DFT results

According to r²SCAN, CaCu₂(P₂O₇)₂ [P1̄, #2] has a formation energy per atom of -2.03 eV atom⁻¹.